Simulation summary

PbCO2Cl (C2/m), +2% biaxial strain in the (010) plane
functional: MACE-MPA-0 (machine-learned potential)
energy relative to the unstrained structure: 1.479 meV atom⁻¹
avg. in-plane stress (+ = tension): 0.606 GPa

Mg3Sb2 (P-3m1), +0.5% uniaxial strain along [0001]
functional: PBEsol
energy relative to the unstrained structure: 0.140 meV atom⁻¹
applied uniaxial stress (σ > 0 for tension): 0.359 GPa

stannite Cu2CdGeSe4 (I-42m), -3.6% biaxial strain in the (001) plane, other dimensions held
functional: r2SCAN+rVV10
energy relative to the unstrained structure: 30.23 meV atom⁻¹
avg. in-plane stress (+ = tension): -6.421 GPa

rhombohedral KNbO3 (R3m), -2% biaxial strain in the (11-20) plane
functional: r2SCAN+D3(BJ)
energy relative to the unstrained structure: 9.033 meV atom⁻¹
avg. in-plane stress (+ = tension): -6.044 GPa

monoclinic Sr₄ZnCdBi₄ (Cm, no. 8), +3.6% biaxial strain in the (001) plane
functional: r2SCAN+rVV10
energy relative to the unstrained structure: 16.48 meV atom⁻¹
avg. in-plane stress (+ = tension): 2.193 GPa

trigonal MgTlBiCl₆ (P312, no. 149), +1.2% biaxial strain in the (11-20) plane
functional: PBEsol
energy relative to the unstrained structure: 0.557 meV atom⁻¹
avg. in-plane stress (+ = tension): 0.246 GPa

hexagonal BaBr2 (P-62m), +3% uniaxial strain along [1-100]
functional: r2SCAN
energy relative to the unstrained structure: 2.881 meV atom⁻¹
applied uniaxial stress (σ > 0 for tension): 0.897 GPa

orthorhombic BaSrO₄ (Cmmm, no. 65), +0.5% biaxial strain in the (100) plane
functional: BEEF-vdW
energy relative to the unstrained structure: 0.158 meV atom⁻¹
avg. in-plane stress (+ = tension): 0.597 GPa

rhombohedral MgZrN₂ (R3̄m, no. 166), +2% biaxial strain in the (0001) plane
functional: LDA
energy relative to the unstrained structure: 13.92 meV atom⁻¹
avg. in-plane stress (+ = tension): 9.939 GPa

calcite-type GaBO₃, +1.6% uniaxial strain along [0001]
functional: PET-MAD-S 1.6 (machine-learned potential)
energy relative to the unstrained structure: 1.714 meV atom⁻¹
applied uniaxial stress (σ > 0 for tension): 3.956 GPa

tetragonal Ba₃In₂O₆ (I4/mmm, no. 139), -1% biaxial strain in the (110) plane
functional: MACE-MPA-0 (machine-learned potential)
energy relative to the unstrained structure: 1.989 meV atom⁻¹
avg. in-plane stress (+ = tension): -1.795 GPa

rhombohedral LiCuHfBr₆ (R3, no. 146), +0.75% shear strain between [1-100] and [0001]
functional: r2SCAN+D3(BJ)
energy relative to the unstrained structure: 0.026 meV atom⁻¹
shear stress: 0.041 GPa

tetragonal Ga₂SiSe (I4̄2d, no. 122), -1% biaxial strain in the (100) plane
functional: PBEsol+D3
energy relative to the unstrained structure: 1.328 meV atom⁻¹
avg. in-plane stress (+ = tension): -0.928 GPa

LaY3Pd4O10 (Pm), +1.2% biaxial strain in the (001) plane
functional: r2SCAN
energy relative to the unstrained structure: 2.643 meV atom⁻¹
avg. in-plane stress (+ = tension): 2.677 GPa

Cu2SiS3 (Cmc21), +1.5% biaxial strain in the (010) plane
functional: r2SCAN-L
energy relative to the unstrained structure: 3.413 meV atom⁻¹
avg. in-plane stress (+ = tension): 2.154 GPa

rhombohedral In₅NP₂As₂ (R3m, no. 160), -2.4% biaxial strain in the (0001) plane
functional: vdW-DF3-opt1
energy relative to the unstrained structure: 11.72 meV atom⁻¹
avg. in-plane stress (+ = tension): -3.184 GPa